DFT results

bixbyite In2O3 (Ia-3), Ga on In's site next to Mg on In's site, charge 0, spin 1/2, on the In site with 6 O at a mean 2.18 Å and the In site with 6 O at a mean 2.19 Å, about C1 symmetry | DD-PBE0 on HSE06 geometries (remark: a lower, rearranged state exists) | net unpaired spin on all gallium atoms combined -0.01 electrons | net unpaired spin on all indium atoms combined -0.01 electrons | net unpaired spin on all magnesium atoms combined -0.01 electrons | net unpaired spin on all oxygen atoms combined 1.03 electrons
tungsten mononitride (Pm-3m), interstitial O (O_i) diffusion, ground state O on a N site with the N atom pushed out, 1 bar O2, dilute limit, no compound formation | r²SCAN + harmonic transition-state theory (remark: not checked against measurements; the lowest interstitial has a host atom off its site, which may take a high barrier to reach; in the undisturbed crystal it would dissolve less, bind to vacancies much more strongly and perhaps move faster; one hop wasn't confirmed by a DFT saddle, so a barrier may be higher; a lower path may have been missed; reaching this path from the most stable site may cost more; beyond the dilute limit, so only a formal value) | common logarithm of the permeability coefficient in atoms per metre per second at 100 °C -32.9 | common logarithm of the permeability coefficient in atoms per metre per second at 400 °C -10.3 | common logarithm of the permeability coefficient in atoms per metre per second at 800 °C 0.2
bare W(110), band of the antisymmetric Si-C stretch of CH3 bonded to Si and W (one mode per cell) at the reacting site after the step SiMe3(NMe2) → SiMe3* + NMe2*, 1.1 nm² cell | r²SCAN+rVV10 (remark: the product may have lower forms) | mean length of the bonds involved in the stretch 1.917 Å | interatomic force constant along the bond axis, from the Cartesian Hessian 10.0 eV/Å²
N_2O≡Si dangling bond near the Si(001)/Si2N2O interface, 3.4 Å into the amorphous Si2N2O from interface 2, total charge 0, reaction: Si• + HF → Si-F + H | HISS (remark: one path at one site in one model; the released atom ends up bonded, not free; an end point may not be fully relaxed; more than one step, with one saddle converged; the path dips below its start; the reactants have a lower arrangement; not checked against measurements) | activation energy of the forward reaction 1.34 eV
β-silicon nitride, defect pair of Si on the N site and Si on the N site, charge -1, spin 1/2, on the N site with 3 Si at a mean 1.73 Å and the N site with 3 Si at a mean 1.73 Å, about C1 symmetry, nucleus: Si with 4 Si at 2.17 to 2.25 Å, part of the defect, 3.31 Å from the atom with the most spin | PBEsol on HSE06 geometries (remark: this charge is never the stable one) | atomic spin population (Voronoi partitioning) 0.009 electrons
germanium, defect pair of a substitutional In atom and a substitutional In atom, total magnetic moment 0 μB for q = 0 and 1 μB for q = -1 | DD-r²SCAN (remark: the pair isn't bound at some charges; such values missed their lab check) | ΔE_rel at q = 0, initial geometry q = -1 0.09 eV | Huang–Rhys factor for lattice relaxation after the charge-state change -1 → 0, evaluated in charge state 0 6.9 | ħω_eff, charge state q = 0, along the 0/-1 configuration coordinate 14 meV | ΔE_rel at q = -1, initial geometry q = 0 0.12 eV | Huang–Rhys factor for lattice relaxation after the charge-state change 0 → -1, evaluated in charge state -1 7.4 | ħω_eff, charge state q = -1, along the 0/-1 configuration coordinate 17 meV
TiSi (Pnma), dissolved Ni, rich limits set by the pure elements or spontaneous vacancies, ignoring other compounds | optB86b-vdW on r²SCAN geometries (remark: the same calculation in r2SCAN missed its lab check) | activation energy for Ti-vacancy-mediated diffusion at equilibrium under Ti-rich conditions, referenced to the most stable site 9.02 eV | Q (V_Ti mechanism, equilibrium, Si-rich, from the most stable site) 4.49 eV
HfO2 (Pca21), W on Hf's site, charge -3, spin 1/2, about C1 symmetry, nucleus: W with 5 O at 2.03 to 2.32 Å and 1 Hf at 2.92 Å, part of the defect and with the most spin | DD-PBE0 on HSE06 geometries (remark: transition-metal guests' couplings missed their lab check; much of the isotropic part may be the PAW potential's error; the PAW potential made test molecules' isotropic parts too large; the electron may be partly the host's own; the orbital term is left out, and may be large; the isotropic part lacks core polarization) | ¹⁸³W Fermi contact coupling a_iso -97.5 MHz